Computed values

| Compound | Space group | Method | Calculated minimum vertical gap between the valence and conduction bands [eV] |
|---|---|---|---|
| CsSn2SbS4 | R-3m, no. 166 | r2SCAN+rVV10 | 0.36 |
| BiInTeSe2 | R3m, no. 160 | HSE06 | 1.54 |
| HgZnF3 | P-31m | HSE06 | 3.80 |
| MgIn2S4 | Fd-3m, no. 227 | HSE06 | 2.75 |
| zircon-type ThGeO4 | - | HSE06 | 5.94 |
| rosiaite-type PbSb2O6 | - | r2SCAN | 3.00 |
| RbNbBr6 | I-4 | r2SCAN+rVV10 | 1.70 |
| Na3HO | R-3, no. 148 | rev-vdW-DF2 | 2.59 |
| glaserite-type Tl2MoO4 | P-3m1 | HSE06 | 4.25 |
| BaAgCuS2 | I-4m2, no. 119 | r2SCAN | 1.33 |
| As3PS6 | P1, no. 1 | HSE06 | 2.53 |
| LaCuAsI | P-3m1, no. 164 | HSE06 | 1.86 |